First-principles data

When the (11-20) surface of V2CGe (space group R3m) (8.8 Å film) is calculated with PBEsol, the surface formation energy is 2.74 J/m².

We ran HSE06 on a (001)-oriented K2Na2ThO4 surface (space group C2/m) (film thickness 7.1 Å) and found that its calculated smallest direct gap is 2.571 eV.

We ran SevenNet-0 (machine-learned potential) on Sc6IrCo5 (space group Cmmm) and found that its Hill shear modulus is 39.30 GPa, its E_Hill is 108.4 GPa, its VRH Poisson's ratio is 0.379, its longitudinal sound velocity v_l (polycrystalline) is 5.469 km s⁻¹, its polycrystalline transverse sound velocity is 2.418 km s⁻¹ and its θ_D from the mean sound velocity is 325.4 K.

We ran MS-PBEl on Cu2Rh2Al7 (space group C2/m) and found that its density of electronic states g(E) within roughly 0.4 eV on either side of the Fermi level is 0.266 states/eV per atom.

When an indium-for-palladium substitution in SrRhPdP2 (space group I-4m2) (1 in every 5 substituted) is calculated with r²SCAN, the energy of substitution is 1.79 eV.

We ran SOGGA11 on a tungsten-for-titanium substitution (site 1 of 3) in HfTi3C2As2 (space group P3m1) (1 in every 12 substituted) and found that its density of electronic states g(E) within roughly 0.4 eV on either side of the Fermi level is 0.523 states/eV per atom.

When Cr2NbMoN4 (space group P3m1) is calculated with PBEsol, the mean atomic volume is 9.1 Å³ per atom.

When CoSn4 (space group Ccce) is calculated with r²SCAN, the mass per unit volume is 7.838 g/cm^3, the mean distance to the closest neighbouring atom is 2.667 Å, the lattice parameter a is 6.168 Å, the b-axis lattice constant is 11.90 Å, the c lattice constant is 6.162 Å and the average distance between Co and its 8 nearest neighbours is 2.671 Å.

We ran r²SCAN on wurtzite AlAs (space group P63mc) and found that its formation energy is -0.63 eV atom⁻¹. Measurements on AlAs (F-43m) find a formation enthalpy of -29 kcal/mol.

We ran SG4 on a sheet of YGaI (space group P-3m1) (1-layer slab) and found that its electron work function is 4.08 eV.

When a (010)-oriented LaBiO2Se surface (space group P21/m) (film thickness 6.1 Å) is calculated with SevenNet-l3i5 (machine-learned potential), the surface formation energy is 0.59 J/m².

We ran r2SCAN-L on a neutral germanium-on-palladium antisite in YPdZnGe2 (space group I-4m2) (25-site supercell) and found that its density of electronic states g(E) within roughly 0.4 eV on either side of the Fermi level is 0.336 states/eV per atom.